Calculated properties

With r2SCAN on r2SCAN+rVV10 geometries, we obtain for a C atom (in CH3; bonded to 3 H, and to O of the surface) of reacted AlMe2(OiPr) (split into C4H10AlO (on Cu and O) and CH3 (on O)) on clean Cu2O(111) surface (surface coverage 0.81 nm⁻²) (remark: another termination may be more stable; the surface is metastable, as it has a lower form; includes a rearrangement of the slab; other products may be lower; less sure, as electrons probably drifted into a level that the hole pulls down) a Q_Bader of C (final state, incl. core-hole charge) of -0.60 e and an extra electrons in the adsorbate's Bader volumes with the core hole relative to the ground state (overestimate of charge transfer) of 0.61.
Calculations on a nearest-neighbor Li_Mg–v_O pair in MgO (charge -1, atom: O with 5 Mg at 2.04 to 2.08 Å and 1 Li at 2.17 Å, 2.2 Å from the defect) with r2SCAN ΔSCF (remark: such values missed their lab check) yield an O 1s binding energy shift with respect to the pristine bulk of -0.84 eV, an initial-state contribution to the O 1s core-level shift relative to the perfect crystal of -0.74 eV and a final-state relaxation contribution to the O 1s BE shift from the perfect-lattice value of -0.10 eV.
Calculations on a Zn atom (bonded to 4 O; 3.67 Å from the defect) at an O vacancy holding one H (charge -1; as H on metal; the missing O was bonded to 2 In and 2 Zn; nearest metals Zn at 1.8 Å, Zn at 2.0 Å, In at 2.3 Å, In at 2.7 Å and Zn at 3.4 Å) in amorphous In-Zn oxide (In:Zn = 1:5) with LAK on r2SCAN geometries (remark: such values missed their lab check; a learned potential made the glass; it may ionize in a larger cell; metals trap two of the electrons, and in HSE06 such forms are almost never as stable as charge +1) yield a ⁶⁷Zn quadrupolar coupling constant C_Q of -11.4 MHz.
With optB88-vdW on rev-vdW-DF2 geometries, we obtain for an ordered monolayer of the phosphonic acid C6H2F5O3P (R-PO(OH)2 → RPO3H* + ½ H2, R = pentafluorophenyl) on bare NiAl(110) (2.89 molecules per nm², 1 per cell) (remark: not checked against measurements) a reaction energy per molecule relative to the uncoated surface and gas-phase molecules (negative = favorable) of -2.86 eV.
Calculations on a nearest-neighbor N_O–v_O pair in theta-Al2O3 (charge 0, spin 1/2, on the O site with 3 Al at a mean 1.83 Å and the O site with 4 Al at a mean 1.93 Å, about Cs symmetry, nucleus: O with 4 Al at 1.78 to 1.99 Å, 1.78 Å from the atom with the most spin) with r2SCAN on HSE06 geometries (remark: this charge is never the stable one; in a test radical the isotropic part was over 25% off the all-electron value) yield a ¹⁷O A_iso of -20.8 MHz and an axial component of the ¹⁷O hyperfine tensor, (A∥ − A_iso)/2 of -3.67 MHz.
With r2SCAN ΔSCF on r2SCAN+rVV10 geometries, we obtain for a surface Hf atom (bonded to 6 O, and to N of the adsorbate; 1.8 Å below the adsorbate-free surface's top heavy atom; one of 2 alike) beside the adsorbed product of the step O-Hf(C5H5)(NMe2)2* + O → O-Hf(C5H5)(NMe2)(NMeCH2)* + OH (earlier: HfCp(NMe2)3 binds at O-H and loses NMe2 as HNMe2) on hydroxylated monoclinic HfO2(-111), with 2.3 terminal OH and 2.3 bridging OH per nm² (coverage 0.76 per nm²) (remark: its lab check passed, but had no case like this; its calibration, in a metal, may not carry over; the product may have lower forms; less sure for a transition metal in a compound) a Hf 4f7/2 core ionization energy (relative to the vacuum level of the surface with no adsorbate, calibrated using one experimental peak) of 21.27 eV.
Calculations on an O atom (bonded to 2 In and 2 Zn; 3.78 Å from the defect) at interstitial H (charge +1; as a hydroxyl; nearest metals Zn at 2.4 Å, Zn at 2.4 Å, Zn at 2.5 Å, Zn at 2.7 Å and In at 2.7 Å) in amorphous In-Ga-Zn oxide (In:Ga:Zn = 1:1:4) with HSE06 on r2SCAN geometries (remark: such values missed their lab check; a learned potential made the glass) yield a C_Q(¹⁷O) of -3.11 MHz.
Calculations on gaseous WO2Me2 (name: dimethyldioxotungsten) with binary-encounter-Bethe (BEB) theory on G0W0 levels//ωB97X-D3(BJ) (remark: not checked against measurements) yield a total electron ionization cross section at 12 eV of 0.141 Å², a total electron ionization cross section at 15 eV of 1.35 Å², a total electron ionization cross section at 20 eV of 4.58 Å², a total electron ionization cross section at 30 eV of 9.07 Å², a total electron ionization cross section at 50 eV of 12.9 Å² and a total electron ionization cross section at 70 eV of 13.9 Å².